- the gas-phase reaction Si(SiCl3)(NMe2)3 → Si(NMe2)3 + SiCl3: PBE0-D3(BJ) Si-Si distance to the leaving ligand in the reactant 2.371 Å, total Wiberg-Mayer bond order to the dissociating ligand 0.74, relaxed force constant (1/compliance constant) of the scissile bond 153 N/m, net Bader charge on the leaving group in the reactant -0.63 e, De to unrelaxed fragments 356 kJ mol⁻¹
- gas-phase reaction SiMe3(SiCl3) → SiMe3 + SiCl3: PBE0-D3(BJ) Si-Si distance to the leaving ligand in the reactant 2.339 Å, total Wiberg-Mayer bond order to the dissociating ligand 0.85, relaxed force constant (1/compliance constant) of the scissile bond 168 N/m, net Bader charge on the leaving group in the reactant -0.60 e, De to unrelaxed fragments 345 kJ mol⁻¹